Simulation summary

[DFT (r2SCAN)] La2Ru2Ga3 (P-1), (001) surface, ending in half a plane of Ga over Ru: work function = 3.85 eV
[DFT (r2SCAN)] RhGa3 (P42/mnm), (111) surface, ending in 2 Ga over Rh: work function = 4.60 eV